HfMoN2 (P-6m2)
functional: DFT (PBEsol)
elastic constant C13: 227.2 GPa
elastic constant C33: 487.0 GPa
elastic constant C44: 121.0 GPa
free-carrier plasma energy averaged over all directions: 3.996 eV
intraband plasma energy for polarisation parallel to the basal plane: 4.186 eV
Drude plasma energy ħω_p along the c axis: 3.588 eV